Simulation summary

According to LDA, γ-TiCu (P4/nmm) (+1.5% biaxial strain in the (001) plane) has a N(E) within ~0.2 eV of EF of 0.616 states/eV per atom, a mean Fermi velocity ⟨vF⟩ of 3.808 10⁵ m/s, an E(ε) − E(0) of 3.724 meV/atom and a direction-averaged in-plane stress σip (positive for tension) of 2.979 GPa.
According to GGA-PBE, Ta₂Nb₂CuAgAl₁₀ (I4/mmm) (under biaxial strain of +3% in the (001) plane) has an atomic volume of 16.9 Å3/atom.